DFT results

According to r²SCAN, C15 ScAl2 (331) (No. 227) has a work function of 3.70 eV.
According to r²SCAN, the (001) surface of SmCuAl3 (P4/nmm) has a surface energy of 0.73 J m⁻².